Simulation summary

r²SCAN+rVV10 predicts that the reaction Ge2H6(g) + H* → GeH3* + GeH4(g) (exchange with a surface group; the molecule's Ge atom gives one of its own H atoms to the leaving group, and takes the surface's) at a surface Si atom on H-covered Si(001)-2×1, strained by −1.5% in its plane (2.29 nm² cell) has a length of the new Ge-Si bond in the product of 2.38 Å and a length of the new Ge-H bond in the product of 1.53 Å.